r²SCAN gives Mo_i in CaF2 [Fm-3m] (remark: this charge state isn't settled) a distance from the Mo atom to its nearest neighbour, F (charge +5) of 1.97 Å, a distance from the Mo atom to its nearest neighbour, F (charge +4) of 2.06 Å, a distance from the Mo atom to its nearest neighbour, F (charge +3) of 2.14 Å, a distance from the Mo atom to its nearest neighbour, F (charge +2) of 2.21 Å, a distance from the Mo atom to its nearest neighbour, F (charge +1) of 2.26 Å and a distance from the Mo atom to its nearest neighbour, F (charge 0) of 2.29 Å.